compound	space group	case	theory	remark	result
4H-CSi	P6_3mc	P_Si–Cl_C center, 4H polytype, charge -1, spin 1/2, on the hexagonal site of C and the quasi-cubic site of Si, about C1 symmetry, nucleus: P with 3 C at 1.80 to 1.81 Å and 3 Si at 2.47 to 2.48 Å, part of the defect, 4.19 Å from the atom with the most spin	DD-PBE0 on HSE06 geometries	-	net spin on the atom (in its Voronoi cell) 0.004 electrons
amorphous In-Ga-Zn oxide (In:Ga:Zn = 3:2:1)	-	In atom (neighbours O at 2.08, 2.12, 2.13, 2.33 and 2.38 Å; H at 1.93 Å; nearest metal In at 3.12 Å; 1.93 Å from the defect) at an O vacancy holding one H (charge +1; as H on metal; the missing O was bonded to 3 In and 1 Ga; nearest metals In at 2.1 Å, In at 2.3 Å, In at 2.3 Å, Ga at 2.4 Å and Ga at 3.7 Å)	r²SCAN ΔSCF	not checked against measurements; a learned potential made the glass; without the cell's charged background, about 0.2 eV higher per unit of positive charge	core-level In 3d binding-energy shift (relative to its element's mean in the defect-free film) 0.13 eV
hydroxylated hexagonal La2O3(0001), with 10.0 OH per nm²	-	O atom (in C8H20N2OTa; bonded to H and Ta; accepting an H bond from O) of the adsorbed product of the step O-Ta(NtBu)(NEt2)2* + H2O → O-Ta(NtBu)(NEt2)(OH)* + HNEt2 (earlier: Ta(NtBu)(NEt2)3 binds at O-H and loses NEt2 as HNEt2), coverage 0.83 per nm²	HSE06 ΔSCF on r²SCAN+rVV10 geometries	its lab check passed, but had no case like this; one of several forms of this termination; the surface is metastable, as it has a lower form; the substrate's O line converged slowly; the product may have lower forms; a little less sure, as it converged slowly	core-level O 1s binding-energy shift (relative to the substrate's own line) 3.34 eV
Si(111) with a single hydrogen atom chemisorbed on each first-layer silicon atom	-	etch step (*Si)3SiH + Br(g) → (*Si)3Si• + HBr(g) (Br• taking H), simulation cell of 1.15 nm²	RPBE//r²SCAN+rVV10	not checked against measurements; the product is barely a minimum	desorption energy of the gaseous product 0.08 eV
SiO2 on Si0.75Ge0.25(001) strained to Si	-	Si dangling bond (backed by two Si and one Ge, a model of the Pb1 centre) with added OH (charge 0; 0.2 Å into the amorphous SiO2 from the interface; nearest its centre are O at 0.5 Å, H at 1.0 Å and Si at 1.3 Å) in a stack	PBEsol on HSE06 geometries	atoms' shifts narrowly missed their lab check; one small model of the interface; the alloy is an ordered stand-in	initial-state Ge 2p binding-energy shift caused by the defect (one atom 3.2 Å from the defect's centre) -0.05 eV; initial-state Si 2p binding-energy shift caused by the defect (one atom 3.2 Å from the defect's centre) 0.13 eV; initial-state O 1s binding-energy shift caused by the defect (one atom 3.3 Å from the defect's centre) 0.11 eV; initial-state Si 2p binding-energy shift caused by the defect (one atom 3.5 Å from the defect's centre, the lower in value of 2 sorts there) -0.05 eV; initial-state Si 2p binding-energy shift caused by the defect (one atom 3.5 Å from the defect's centre, the higher in value of 2 sorts there) 0.17 eV; initial-state O 1s binding-energy shift caused by the defect (one atom 3.5 Å from the defect's centre, the lower in value of 2 sorts there) -0.14 eV
t-phase ZrO2 (P42/nmc) with 6.25% Nd (cation-site basis) and 1.56% compensating O vacancies (O-site basis)	-	epitaxial constraint: polar phase (111), biaxial strain -2%, orientation of lowest energy for this phase, 1 SQS, Zr30Nd2O63	r²SCAN+rVV10	not checked against measurements; 4f levels left out	computed band gap (counting any defect levels) 4.5 eV
hydroxylated monoclinic HfO2(001) surface (7.6 bridging OH/nm²)	-	surface O atom (bonded to 2 Hf, and to Hf of the adsorbate; accepting an H bond from O; 0.2 Å below the adsorbate-free surface's top heavy atom) beside intact adsorbed Hf(NMe2)4, adsorbate coverage of 0.95 per nm²	r²SCAN on r²SCAN+rVV10 geometries	at best metastable, as a reacted form is lower	Bader charge of O (ground state) -1.32 e; Bader charge of O (with the core hole, counting its charge) -0.80 e
reaction Ni(CH2CHCH2)(Cp)* → Ni(cyclo[CCHCHCHCH])(CH2CHCH2)* + H* on Al-terminated Ni2Al3(10-11)	-	-	harmonic transition-state theory on rev-vdW-DF2	this method missed its lab check on barriers; the path may rise further; only an estimate, as no saddle converged	log10 of the forward rate constant in s⁻¹ (200 °C) 12.1; log10 of the forward rate constant in s⁻¹ (300 °C) 12.1; log10 of the forward rate constant in s⁻¹ (400 °C) 12.1; log10 of the reaction probability per collision from the gas (300 °C) 0.0
reaction Rh(hfac)(CO)2(g) + 5/3 O3(g) → Rh(s) + 5/2 CF2O(g) + 2 CO2(g) + 5/2 CO(g) + HF(g)	-	hfac: hexafluoroacetylacetonate	optB88-vdW//rev-vdW-DF2	this method missed its lab check, putting depositions too far uphill	electronic reaction energy -10.75 eV; reaction free energy with each gas at 1 bar (200 °C) -14.87 eV; reaction free energy with each gas at 1 bar (300 °C) -15.68 eV; reaction free energy with each gas at 1 bar (400 °C) -16.48 eV
amorphous MgSiO3	-	one H2O molecule, at one cell's lowest site, centred 2.22 Å from the nearest atom of the undisturbed glass, closest contact H to O 1.68 Å	rev-vdW-DF2 on r²SCAN+rVV10 geometries	not checked against measurements; a learned potential made the glass; for the intact gas, which may also react with the glass	solution energy (from the free gas, negative if bound) -1.20 eV
conversion of the ring species cyclo[C(CH2CH3)(SiH2)CHCHCHCH]* to cyclo[C(CH2CH3)(SiH)CHCHCHCH]* with release of H* onto Co/Si-terminated CoSi2(110)	-	-	RPBE//rev-vdW-DF2	not checked against measurements	reaction energy (each species adsorbed separately) 0.09 eV
diamond(100)-(2×1), with one H on each dimer atom, after replacing 1.0 H per nm² by Br	-	surface area of 1.01 nm² per cell	r²SCAN+rVV10	-	mean Bader charge (added Br bonded to 1 C) -0.22 e; mean Br-C bond length (added Br bonded to 1 C) 2.005 Å
O2Sn	P4_2/mnm	rutile-type, [001] shear of (010) planes, otherwise stress-free	DFT-r2SCAN	-	stiffness of the softest long-wavelength acoustic wave (at 38.5% shear strain) 15.6 GPa
a parallel bilayer of GaS sliding from AbbA BccB to AbbA CaaC stacking	-	at -2% biaxial strain, sites lettered from the bottom, anions in capitals	r²SCAN+rVV10	not checked against measurements	lattice constant (fixed at the lone layer's with this strain) 3.505 Å; change in the electrostatic potential step (vacuum above minus below) 24.7 mV; switchable 2D polarization (half the magnitude of the change in the vertical dipole per area) 0.109 pC/m; interlayer binding energy 15.62 meV/Å²; sliding barrier 11.73 meV per unit cell; sliding barrier per area 1.103 meV/Å²
reaction CH3OH* → CH3O* + H* on Ru(10-15) precovered with 0.6 p-cymene per nm²	-	1.69 nm² cell, cymene: p-cymene	rev-vdW-DF2	this method missed its lab check on clean surfaces' barriers; the search may have missed a lower arrangement of the layer; any barrier to entering the layer is left out	energy of the transition state relative to the gas-phase reactant -0.40 eV
ZrO2 (polar orthorhombic, No. 29) doped with Y on 6.25% of cation sites and Cl on 3.12% of anion sites	-	stress-free, single Zr30Y2O62Cl2 special quasirandom structure, collective polarization reversal through the nonpolar tetragonal intermediate	r²SCAN+rVV10	this method missed its lab check; real films switch at far lower fields	intrinsic coercive field from the path's steepest slope (forward) 12.3 MV/cm; intrinsic coercive field from the path's steepest slope (backward) 9.7 MV/cm
amorphous AlF3	-	reaction Al* + TMEDA(g) → Al(TMEDA)* (TMEDA = tetramethylethylenediamine) at a top Al atom (originally bonded to 5 F), surface area of 1.39 nm² per cell	r²SCAN+rVV10	not checked against measurements; a state may be metastable; one site of one small amorphous model	reaction energy of the ligand's uptake -2.11 eV
[Pb(H3SiO4)(H2O)3]⁺(aq) + H3SiO4⁻(aq) ⇌ [Pb(H3SiO4)2(H2O)2](aq) + H2O	-	ligand, in any protonation state: silicate	LC-ωPBE-D3(BJ)/SMD//B3LYP-D4 with no outer waters	the same calculation in ωB97M-V/SMD missed its lab check; the method's mean absolute error on like measurements is 10.4 log units	log10 of the binding constant at 25 °C 9.1
amorphous In-Ga-Zn oxide (In:Ga:Zn = 2:1:2)	-	In atom (bonded to 4 O; 3.86 Å from the defect) at an O vacancy holding two H (charge 0; as two H on metals; the missing O was bonded to 3 In and 1 Zn; nearest metals In at 2.0 Å, Zn at 2.1 Å, In at 2.2 Å, In at 2.3 Å and Zn at 3.6 Å)	LAK on r²SCAN geometries	such values missed their lab check, which had only other elements; a learned potential made the glass	quadrupole coupling C_Q of ¹¹⁵In -220 MHz
bilayer of a-Hf0.5Zr0.5O2 on top of a-SiO2	-	O vacancy (charge 0; 0.3 Å into the amorphous Hf0.5Zr0.5O2 from the interface; nearest its centre are Si at 1.4 Å, Zr at 2.0 Å and O at 2.5 Å) in a stack	PBEsol on HSE06 geometries	atoms' shifts narrowly missed their lab check; one small model of the interface	initial-state O 1s binding-energy shift caused by the defect (one atom 2.8 Å from the defect's centre) 0.05 eV; initial-state O 1s binding-energy shift caused by the defect (one atom 2.9 Å from the defect's centre) -0.01 eV; initial-state O 1s binding-energy shift caused by the defect (one atom 3.1 Å from the defect's centre) -0.03 eV; initial-state O 1s binding-energy shift caused by the defect (one atom 3.2 Å from the defect's centre) -0.01 eV; initial-state Si 2p binding-energy shift caused by the defect (one atom 3.2 Å from the defect's centre) -0.18 eV; initial-state Hf 4f binding-energy shift caused by the defect (one atom 3.3 Å from the defect's centre) -0.09 eV
an As vacancy near the interface of pseudomorphic In0.5Ga0.5P on GaAs(001)	-	2.1 Å into the GaAs from interface 1, at a site bonded to 4 Ga	HISS	one site in one model; the defect moves or rebonds away from this site; not converged with the cell's size; the same calculation in HSE06 missed its lab check	transition level above valence band of GaAs (-1/-3) 1.11 eV
MeOH adsorbed on bare rutile GeO2(110)	-	non-dissociative adsorption, θ = 0.93 nm⁻²	r²SCAN+rVV10	depends on the slab's thickness	adsorption energy (negative if bound) -1.75 eV
EtOH adsorbed on bare monoclinic ZrO2(001)	-	non-dissociative adsorption, θ = 0.93 nm⁻²	r²SCAN+rVV10	the surface is metastable, as it has a lower form; at best metastable, as a reacted form is lower in r2SCAN+rVV10	deformation energy of the surface 0.27 eV; deformation energy of the adsorbate 0.10 eV; interaction energy of the deformed adsorbate and surface -2.15 eV; nonlocal dispersion term of the adsorption energy -0.28 eV
antipolar orthorhombic (Pbca) Hf0.5Zr0.5O2 with Mg on 6.25% of the cation sites and W on 6.25% of the cation sites	-	stress-free, one quasi-random Hf14Zr14Mg2W2O64 cell	DFT (LDA)	not checked against measurements	shortest edge of the pseudocubic cell 4.947 Å; middle edge of the pseudocubic cell 5.004 Å; longest edge of the pseudocubic cell 5.172 Å